DFT results

Crystal; Symmetry; Theory; Remark; K/μ; Compressional wave velocity [km/s]; Speed of sound (transverse waves) [km/s]; Average speed of sound [km/s]; Debye temperature θD [K]; Lower limit of lattice thermal conductivity [W/(m·K)]
FeTa2F12; P-1; r2SCAN+U+rVV10; -; 1.58; 2.84; 1.67; 1.85; 232; 0.61
ordered FeGe0.5Si0.5; P4/mmm; DFT (r2SCAN); metallic, and in good metals electrons carry most of the heat; 2.77; 6.58; 3.24; 3.64; 489; 1.5
ordered Ta0.25Nb0.75Zn2; P3m1; DFT (r2SCAN); metallic, and in good metals electrons carry most of the heat; 1.66; 5.55; 3.21; 3.57; 433; 1.1
AgPt3La4; Pmm2; DFT (r2SCAN); metallic, and in good metals electrons carry most of the heat; 4.27; 3.22; 1.36; 1.54; 154; 0.38
GaRh6Ti; P4/mmm; DFT (r2SCAN); metallic, and in good metals electrons carry most of the heat; 2.27; 5.96; 3.14; 3.51; 435; 1.2
Cr3Sc2Si4; P4_12_12; DFT (r2SCAN); metallic, and in good metals electrons carry most of the heat; 1.06; 7.35; 4.75; 5.21; 637; 1.6
Ti2TaRu3; P4/mmm; DFT (r2SCAN); metallic, and in good metals electrons carry most of the heat; 2.22; 5.98; 3.17; 3.54; 429; 1.1
Zr2Rh2In3; C2/m; DFT (r2SCAN); metallic, and in good metals electrons carry most of the heat; 2.91; 4.29; 2.09; 2.34; 258; 0.64
AlPd12Sc3; P4/mmm; DFT (r2SCAN); metallic, and in good metals electrons carry most of the heat; 2.89; 4.97; 2.42; 2.72; 326; 0.88
gamma-Cd8Ag5; -; DFT (r2SCAN); metallic, and in good metals electrons carry most of the heat; 1.92; 3.77; 2.09; 2.33; 258; 0.61
Sc2Pt4GeSi; Amm2; DFT (r2SCAN); metallic, and in good metals electrons carry most of the heat; 2.59; 4.70; 2.37; 2.66; 313; 0.82
Zr2HfY3N6; C2/m; DFT (r2SCAN); metallic, and in good metals electrons carry most of the heat; 1.38; 7.54; 4.58; 5.06; 640; 1.7
AgBi2NbO6; P21/c; DFT (r2SCAN); -; 1.86; 4.02; 2.25; 2.50; 304; 0.79
C16H12N2O; P1; r2SCAN+rVV10; -; 2.98; 3.41; 1.64; 1.85; 253; 0.79
Cr3Mg2O8; P-1; r2SCAN+U; -; 2.37; 7.44; 3.87; 4.33; 593; 1.8
Rh2La2AsPO2; P4mm; DFT (r2SCAN); metallic, and in good metals electrons carry most of the heat; 2.22; 4.72; 2.50; 2.80; 319; 0.79
C5H16Cl2MgO9P2; P-1; r2SCAN+rVV10; -; 1.94; 3.78; 2.09; 2.32; 323; 0.96
HgMg2S3; Fdd2; DFT (r2SCAN); -; 3.14; 4.57; 2.16; 2.43; 252; 0.60
Ga2PtBa; Cmcm; DFT (r2SCAN); metallic, and in good metals electrons carry most of the heat; 2.59; 3.41; 1.72; 1.93; 200; 0.46
La4FeGa3O12; P-1; r2SCAN+U; -; 2.03; 6.48; 3.53; 3.94; 513; 1.4
Sc6PdS4; Cmcm; DFT (r2SCAN); metallic, and in good metals electrons carry most of the heat; 1.81; 6.50; 3.67; 4.08; 457; 1.1
Ni4Sr3As4; Immm; DFT (r2SCAN); metallic, and in good metals electrons carry most of the heat; 1.93; 4.66; 2.58; 2.87; 318; 0.76
TlSbP2S6; P21; r2SCAN+rVV10; -; 1.99; 3.01; 1.65; 1.84; 190; 0.42
MgAg7; Fm-3m; DFT (r2SCAN); metallic, and in good metals electrons carry most of the heat; 3.55; 3.75; 1.70; 1.92; 220; 0.59
IrCuF6; C2/c; DFT (r2SCAN); -; 2.25; 3.45; 1.82; 2.04; 265; 0.75
K2Te2O5; P2_1/c; DFT (r2SCAN); -; 1.83; 3.60; 2.03; 2.25; 256; 0.62
HfNiBC; P4/nmm; DFT (r2SCAN); metallic, and in good metals electrons carry most of the heat; 1.93; 6.22; 3.44; 3.83; 523; 1.5
Mg15In4Ga; P4/mmm; DFT (r2SCAN); metallic, and in good metals electrons carry most of the heat; 1.90; 4.74; 2.63; 2.93; 313; 0.71
Mn2NbTi3; P4/mmm; DFT (r2SCAN); metallic, and in good metals electrons carry most of the heat; 2.59; 5.39; 2.72; 3.05; 370; 1.0
AlZn4Pd3La2; P-4m2; DFT (r2SCAN); metallic, and in good metals electrons carry most of the heat; 4.80; 3.95; 1.60; 1.81; 200; 0.55
GaZnPtIr; Pmmm; DFT (r2SCAN); metallic, and in good metals electrons carry most of the heat; 2.94; 4.54; 2.20; 2.47; 305; 0.86
Zn2MgAs2; P-3m1; DFT (r2SCAN); -; 1.94; 4.70; 2.60; 2.89; 323; 0.77